F1 H2 La1 [#123]; DFT-PBE; calculated smallest direct gap 2.212 eV